DFT results

Compound & Space group & Case & Method & Remark & Quadrupole coupling eQVzz/h of ⁹⁹Tc [MHz] \\
\hline
InGaZnO4 & #10 & substitutional Tc on the Ga site, Ga and Zn ordered in rows, charge +2, spin 1, about Cs symmetry, nucleus: Tc with 5 O at 1.78 to 2.10 Å, part of the defect and with the most spin & DD-PBE0 on HSE06 geometries & not checked against measurements & 60.4 \\